Simulation summary

According to r²SCAN-L, TaWCN (Pmm2, orthorhombic) has a theoretical bandgap energy of 0.00 eV.